Within DFT-LDA, the FeSb₂ (0 0 1) surface (Pnnm, no. 58) (6.2 Å thick) (remark: doubtful) is found to have a specific surface energy of 1.36 J/m^2.

Within HSE06 hybrid DFT, the YScGe₂ (0 1 0) surface (Pmc2₁, no. 26) (16.7 Å thick) (remark: doubtful: it includes the strain energy of another functional's geometry) is found to have a specific surface energy of 1.54 J/m^2.